[r²SCAN] InZnAg (P3m1): formation energy = 0.07 eV/atom
[r²SCAN] In4PtIrLa2 (Amm2): electrons per atom (filled shells, Pt 5d) = 8.9, band centre from the Fermi level (filled shells, Pt 5d) = -3.51 eV, electrons per atom (filled shells, In 5s) = 1.1, band centre from the Fermi level (filled shells, In 5s) = -6.02 eV, electrons per atom (filled shells, In 5p) = 2.0, band centre from the Fermi level (filled shells, In 5p) = -2.93 eV